Computed values

- baddeleyite (zirconia), Nb–Si defect pair (Nb_Zr–Si_Zr), in its lowest form at each charge: r2SCAN meta-GGA (remark: the supercell may bias an open shell's anisotropy; not checked against measurements) lowest diagonal component of the elastic dipole tensor in its principal axes, for charge state -1 and a Fermi level at the valence band edge (positive if it swells the crystal) -15.9 eV, elastic dipole P_mid (intermediate eigenvalue, positive for outward expansion of the crystal), charge -1, EF = VBM 4.4 eV, largest eigenvalue of the defect force-dipole tensor at charge -1, with the Fermi level at the valence band edge (positive when the defect expands the lattice) 9.0 eV
- bilayer of WSiGeN4 (N-Si-N-W-N-Ge-N from the bottom) on WSi2N4 in AbBcBbA BcCaCcB stacking, sites lettered from the bottom, anions in capitals, strained to a common lattice: rev-vdW-DF2 with spin-orbit coupling (remark: not checked against measurements) E_VBM(Γ) − E_vac (top side) -5.671 eV, layer-projected weight of the valence band maximum (VBM) on layer 1 from the bottom 95 %, layer-projected weight of the valence band maximum (VBM) on layer 2 from the bottom 5 %, E_CBM(K) − E_vac (top side) -3.997 eV, layer 1 contribution to the CBM (layers counted from the bottom) 0.00 %, layer 2 contribution to the CBM (layers counted from the bottom) 100 %
- amorphous Ga-Zn-O with Ga:Zn = 2:1, O atom (of a hydroxyl; neighbours Zn at 1.85 Å (which has 4 O), Zn at 1.95 Å (3 O); H at 0.988 Å; 0.99 Å from the defect) at interstitial H (charge -1; as a hydroxyl; nearest metals Zn at 2.3 Å, Ga at 2.4 Å, Ga at 2.5 Å, Zn at 2.6 Å and Ga at 3.3 Å): HSE06 ΔSCF on r²SCAN geometries (remark: a learned potential made the glass; it may ionize in a larger cell; metals trap two of the electrons; without the cell's charged background, about 0.2 eV higher per unit of positive charge) XPS chemical shift ΔEb of the O 1s level relative to its mean in the defect-free film -0.20 eV
- SiMe3Cl adsorbed on GaN(0001), with three F for every four top Ga atoms, coverage 0.95 per nm², intact: HSE06-D3//r²SCAN+rVV10 (remark: not checked against measurements; the slab has an unscreened polarization field; at best metastable, as a reacted form is lower in r2SCAN+rVV10; a bond of the surface opens) E_slab+ads − E_slab − E_ads,free -1.66 eV
- reactant complex (RC) for the ligand-exchange reaction TaBr5 + SiH(CH3)3 → TaHBr4 + SiBr(CH3)3 in the gas phase, singlet: r²SCAN-D4//ωB97X-D3(BJ) (remark: not checked against measurements) enthalpy minus the summed enthalpies of the isolated reactants, all at 298 K -45.7 kJ mol⁻¹
- 7 at.% F-doped silica glass (SiOF) modeled as Si36F8O68, reaction Si-O + H2S → Si-SH + H-O of one molecule with one Si-O bond, at one 1.63 Å bond picked for a low transition state, with the attacked Si bonded to 4 O, and the leaving O to 2 Si at an angle of 132° to the bond, at the transition state: r²SCAN+rVV10 (remark: the glass is a bond-switching model; the highest of 2 saddles) separation between the Si under attack and the departing O 2.35 Å, Si(attacked)–S(molecule) distance 2.21 Å, internuclear distance r from the transferred H to the S of the attacking molecule 2.45 Å, O···H distance (leaving atom to transferred atom) 0.97 Å
- MoO2Cl2 adsorbed on fluorinated bixbyite In2O3(111), with 10.1 F per nm², coverage 0.56 per nm², intact: r²SCAN+rVV10 (remark: one of several forms of this termination; at best metastable, as a reacted form is lower in r2SCAN+rVV10) Bader charge on the adsorbate (net, positive for electron loss) 0.02 e, adsorption-induced vacuum level shift 0.19 eV
- α-alumina, Cl–Zn defect pair (Cl_O–Zn_Al), charge +1, spin 1/2, about C1 symmetry, nucleus: O with 3 Al at 1.82 to 1.92 Å, 2.68 Å from the atom with the most spin: r²SCAN on HSE06 geometries ¹⁷O NQCC 3.05 MHz, Voronoi atomic spin population ρ 0.033 electrons
- gaseous Fe(C10H14O2)(CO)3 (C10H14O2 has SMILES CCCC(=O)OC1=CC=CCC1), from the crystal with space group P21/c, 4 formula units per primitive cell: rev-vdW-DF2 total dipole moment μ_tot 4.25 D, harmonic wavenumber of the lowest-frequency vibrational mode 32 cm⁻¹, average Fe–C bond length 1.949 Å
- NbAs [I41md], free-standing 0.69 nm thick (100) film, 4 atomic layers, with 2.4 O atoms/nm² adsorbed in an ordered layer on the top face: PBEsol on rescaled r²SCAN geometries (remark: not checked against measurements) oxygen adsorption energy ΔE_ads per adatom (referenced to ½ O2, negative if favorable, without zero-point correction) -5.33 eV
- AlH3(N(CH3)3)* on Cl-precovered Ru(0001) (5.9 Cl/nm²), 1.02 nm² cell: optB88-vdW//rev-vdW-DF2 (remark: the same calculation in rev-vdW-DF2 missed its lab check on clean surfaces) chemisorption or physisorption energy (negative if bound) -3.47 eV
- amorphous Ga-Zn-O with Ga:Zn = 5:1, O atom (neighbours Ga at 1.86 Å (which has 4 O), Ga at 1.92 Å (5 O), Zn at 2.09 Å (5 O), Ga at 2.20 Å (6 O)), defect-free, quenched sample 3, 1 eV broadening, energy scale calibrated to ZnO's measured peak: r²SCAN with half a core hole (remark: such values missed their lab check; a learned potential made the glass) O K-edge onset energy (σ = 0.25 Mb) 532.77 eV, spectral centroid Ec of the oxygen K-edge absorption in the range 528 to 548 eV 539.34 eV, energy position of peak 1 of 4 in the O K-edge X-ray absorption near-edge structure 535.7 eV, O K-edge absorption peak energy (2nd of 4 peaks) 538.5 eV, hν at O K-edge XAS peak 3 of 4 539.9 eV, O K-edge XANES peak energy (peak 4 of 4) 545.2 eV